{"compound": "2L α-In₂Se₃ (AcBbA/BcCaB, tetrahedral sides inward)", "system": "out-of-plane pressure of 4 GPa, stacking labeled bottom to top, anions in uppercase", "method": "HSE06 on r2SCAN+rVV10 geometries", "remark": "not checked against measurements; a layer's own planes slip at some shifts, so it may keep its form only by symmetry", "valence band maximum relative to the vacuum above (at 0.33 of the way from Γ to M) [eV]": -7.030, "share of the valence band maximum on layer 1 from the bottom [%]": 42, "share of the valence band maximum on layer 2 from the bottom [%]": 57, "conduction band minimum relative to the vacuum above (at Γ) [eV]": -5.729, "share of the conduction band minimum on layer 1 from the bottom [%]": 46, "share of the conduction band minimum on layer 2 from the bottom [%]": 54}
{"compound": "loss of I⁻ from MnI(CO)₅ on gas-phase electron attachment to leave neutral Mn(CO)₅", "method": "B2GP-PLYP-D3(BJ)//ωB97X-D3(BJ)", "remark": "not checked against measurements", "thermochemical threshold energy at 0 K [eV]": -1.15}
{"compound": "amorphous indium gallium zinc oxide with an atomic ratio of In:Ga:Zn = 3:2:1", "system": "Zn atom (neighbours O at 1.86, 1.93 and 1.95 Å; nearest metal Ga at 2.91 Å; 2.83 Å from the defect) at an O vacancy (charge +2; the missing O was bonded to 2 In and 1 Zn; nearest metals In at 2.3 Å, In at 2.6 Å, Zn at 2.8 Å, Ga at 2.9 Å and Ga at 3.4 Å)", "method": "LAK ΔSCF on r2SCAN geometries", "remark": "not checked against measurements; a learned potential made the glass; without the cell's charged background, about 0.2 eV higher per unit of positive charge", "core-level Zn 2p binding-energy shift (relative to its element's mean in the defect-free film) [eV]": 0.23}
{"compound": "3C-SiC (F-43m) at a substitutional As doping level of 7.6×10²⁰/cm³ (1.56% of C sites)", "system": "periodic dopants in charge state q = 0, undoped lattice parameters from r2SCAN, w/o SOC", "method": "LAK on r2SCAN geometries", "remark": "the same calculation in HSE06 missed its lab check; the Fermi level is uncertain", "Fermi level above the valence band edge [eV]": 2.384}
{"compound": "gas-phase dissociation Ni(EtCp)F → NiF + EtCp", "method": "ωB97M-V//ωB97X-D3(BJ)", "remark": "not checked against measurements", "bond dissociation energy at 0 K [eV]": 3.51}
{"compound": "amorphous InGaZnO₄ quenched at 270 K/ps", "system": "In atom (neighbours O at 2.04, 2.25 and 2.36 Å; H at 1.92 Å; nearest metal In at 3.30 Å; 1.8 Å from the defect) with the most spin in its sphere at an O vacancy holding one H (charge 0; as H on metal; the missing O was bonded to 2 In and 1 Zn; nearest metals In at 1.8 Å, In at 2.0 Å, In at 2.6 Å, Ga at 3.2 Å and Ga at 3.3 Å)", "method": "HSE06 on r2SCAN geometries", "remark": "not checked against measurements; a learned potential made the glass; this method's Ga and In couplings were 30 to 70% too small in two measured radicals; the isotropic part lacks core polarization; this form is never the stable one in HSE06", "isotropic ¹¹⁵In hyperfine coupling [MHz]": 4392, "principal ¹¹⁵In hyperfine value (smallest in size) [MHz]": 4291, "principal ¹¹⁵In hyperfine value (middle in size) [MHz]": 4294, "principal ¹¹⁵In hyperfine value (largest in size) [MHz]": 4590}
{"compound": "CH2C(CH)OH adsorbed on Pt(111)", "method": "rev-vdW-DF2", "net Bader charge on the adsorbate [e]": 0.02, "work function change on adsorption (one adsorbate per 1.29 nm²) [eV]": -0.47, "highest harmonic wavenumber of the adsorbate [cm-1]": 3547}
{"compound": "a shorted capacitor of tetragonal (P4mm) KNbO3 (001) between Ni-ended NiAl(001) electrodes", "system": "17 cation planes thick, ending in NbO2, CsCl-type NiAl strained to fit the film, abrupt single-domain model", "method": "r2SCAN+rVV10", "remark": "not checked against measurements; carriers spilled into the film in r2SCAN+rVV10, so barriers and fields reflect a pinned band edge, not the interface", "out-of-plane polarization in the film's middle as a share of the bulk's [%]": 81}
{"compound": "Pt at the symmetric [12̄10] tilt grain boundary with (101̄2) boundary plane in hcp Ru", "system": "solute coverage of one atom per 0.69 nm²", "method": "RPBE", "remark": "only its sign in r2SCAN was checked against measurements", "Rice-Wang change in the work of separation per solute atom (negative if embrittling) (solute at its most stable site on either fracture surface) [eV]": -0.64}
{"compound": "MgO in the rock-salt structure with Be occupying 1 of the 16 Mg sites in the cell", "system": "coherently strained (001) film, biaxial ε_∥ = 0%, R3m symmetry", "method": "r2SCAN+rVV10", "remark": "not checked against measurements", "strain energy relative to the stress-free cell [meV per formula unit]": 0.0, "mean in-plane stress (positive if tensile) [GPa]": 0.0}
{"compound": "Si₂H₆ adsorbed on the clean Ti(0001) surface", "system": "coverage 0.84 per nm², reacted: split into Si2H2 (on Ti) and 4 × H (on Ti), 4 Si-H bonds opened", "method": "vdW-DF2", "shortest bond from adsorbate Si to surface Ti [Å]": 2.49}
{"compound": "reaction star-C4* → CCC* + C* on Si-terminated tetragonal WSi2(112)", "system": "star-C4: three bare carbon atoms around a fourth", "method": "harmonic transition-state theory on r2SCAN+rVV10//rev-vdW-DF2", "remark": "the same calculation in rev-vdW-DF2 missed its lab check on barriers; the surface itself rearranges", "log10 of the forward rate constant in s⁻¹ (200 °C)": 7.3, "log10 of the forward rate constant in s⁻¹ (300 °C)": 8.5, "log10 of the forward rate constant in s⁻¹ (400 °C)": 9.3, "log10 of the backward rate constant in s⁻¹ (300 °C, per site at unit coverages)": 2.8}
{"compound": "amorphous ternary oxide containing gallium and zinc in a mole ratio of 2 to 1", "system": "Ga atom (neighbours O at 1.86, 1.88, 1.95 and 2.02 Å; H at 1.74 Å; nearest metal Ga at 2.86 Å; 1.63 Å from the defect) at an O vacancy holding two H (charge +2; as one H on metal and a hydroxyl; the missing O was bonded to 3 Ga; nearest metals Ga at 1.6 Å, Ga at 2.0 Å, Ga at 2.7 Å, Ga at 3.4 Å and Ga at 3.4 Å)", "method": "HSE06 on r2SCAN geometries", "remark": "such values missed their lab check; a learned potential made the glass; includes a lasting rearrangement of the glass", "quadrupole coupling C_Q of ⁷¹Ga [MHz]": 24.9, "field-gradient asymmetry η": 0.29}
{"compound": "Cu2Al3", "space_group": "P-3m1", "system": "Al on Cu's site paired with one Cu vacancy", "method": "RPBE", "remark": "the same calculation in r2SCAN missed its lab check on diffusion in compounds", "effective formation energy (stoichiometric crystal at 300 °C) [eV]": 1.16}
{"compound": "monoclinic hafnium oxide", "space_group": "P2₁/c", "system": "substitutional lithium on the hafnium site (LiHf), q = -3, without scattering by free carriers, defect density 1e20 cm^-3, a < b < c setting", "method": "HSE06 (partly with r2SCAN force constants) + T-matrix and Boltzmann transport", "remark": "the same calculation in r2SCAN missed its lab check on dopants that give free carriers; the defect's scattering is probably a little low; the host's anharmonic force constants fit less well than usual; rough, as an atom is too loosely held to be harmonic", "lattice thermal conductivity at 300 K (along a) [W/(m K)]": 9.45, "lattice thermal conductivity at 300 K (along b) [W/(m K)]": 10.1, "lattice thermal conductivity at 300 K (perpendicular to a and b) [W/(m K)]": 8.28}
{"compound": "SiO₂ model cluster Si(OH)₂F-OSiH₃ at the third transition state of its silicon–oxygen bond cleavage by H₂SO₄ in aqueous medium", "system": "3 further explicit waters, etchant at 1 mol/L, its parts already together, associative path; at this point: Si-O breaks", "method": "B3LYP-D4/C-PCM", "Si-O distance (bond to the leaving group) [Å]": 2.221, "magnitude of the imaginary frequency [cm-1]": 119}
{"compound": "Cu₂O(100) surface bearing 5.6 bridging OH groups per nm², representing the native oxide of copper", "system": "reaction OH* + aniline → NHPh* + H2O, 1.43 nm² supercell", "method": "r2SCAN+rVV10", "zero-point correction to the transition-state energy (relative to the separated reactants) [eV]": -0.08}
{"compound": "Si(100)-(2×1)-H phase with all dimers doubly occupied as H–Si–Si–H", "system": "band of the symmetric Si-O stretch of O bonded to C and Si (mixed with the Si-C stretch of CH2 bonded to C and Si; one mode per cell) at the reacting site after the step Si-H* + Si(nPr)(OMe)3 → Si-Si(nPr)(OMe)2* + MeOH, cell area 1.2 nm²", "method": "r2SCAN+rVV10", "remark": "not checked against measurements; this method's intensities are noisy on Si and Ge, and weak ones by twofold or more; the product may have lower forms", "infrared intensity (per cell, field normal to the surface) [km/mol]": 0.0}
{"compound": "the reaction AlCpI* → Al(Cp)* + I* on Al-terminated θ-CuAl2(001)", "method": "RPBE//rev-vdW-DF2", "remark": "the saddle has no imaginary mode on a rigid slab", "activation barrier from the adsorbed reactant [eV]": 0.68}
{"compound": "copper (111) surface with adsorbed SiH", "system": "surface cell area 0.9 nm²", "method": "RPBE//rev-vdW-DF2", "mean formation energy per adsorbate (1.1 per nm², against SiH4(g) and H2(g)) [eV]": 0.30, "mean formation energy per adsorbate (4.4 per nm², against SiH4(g) and H2(g)) [eV]": -0.16, "mean formation energy per adsorbate (6.7 per nm², against SiH4(g) and H2(g)) [eV]": -0.16, "mean formation energy per adsorbate (8.9 per nm², against SiH4(g) and H2(g)) [eV]": -0.07, "mean formation energy per adsorbate (11.1 per nm², against SiH4(g) and H2(g)) [eV]": 0.02, "mean formation energy per adsorbate (13.3 per nm², against SiH4(g) and H2(g)) [eV]": 0.17}
{"compound": "the gas-phase dissociative ionization e⁻ + SnBr3I → SnBr2I⁺ + Br + 2 e⁻", "method": "PBE0-D3(BJ)//ωB97X-D3(BJ)", "remark": "not checked against measurements", "thermochemical threshold energy at 0 K [eV]": 10.94}
{"compound": "L21 Ni₂HfGa", "system": "r2SCAN-relaxed structure", "method": "GGA-PBEsol", "mean Fermi velocity [×10⁵ m/s]": 3.90}
{"compound": "NH₂/NH-terminated β-Si₃N₄(0001) (6.0 NH₂ nm⁻², 6.0 NH nm⁻²)", "system": "band of the rock of CH3 bonded to N (mixed with the rock of CH3 bonded to C; the lower in wavenumber of 2 such; 5 modes per cell) at the reacting site after the step N-H* + Hf(NEtMe)4 → N-Hf(NEtMe)3* + HNEtMe, cell area 1.5 nm²", "method": "GGA-PBEsol", "remark": "not checked against measurements; the product may have lower forms; rough, from few k-points", "infrared intensity (per cell, summed over both in-plane directions) [km/mol]": 24}
{"compound": "amorphous WO₃ with 4.1 × 10¹⁴ OH/cm² (model of W native oxide)", "system": "reaction O-H* + MoO2Cl2 → O-MoO2Cl* + HCl at a full inhibitor layer of ethanol (bound by EtOH + OH* → C2H5O* + H2O; 3.4 per nm²), less one molecule per cell,, 1.46 nm² supercell", "method": "optB88-vdW//r2SCAN+rVV10", "remark": "not checked against measurements; one patch of a glass that a learned potential made", "reaction energy (from the separated reactants to the adsorbed products) [eV]": -0.53, "reaction energy (from the separated reactants to the separated products) [eV]": -0.04}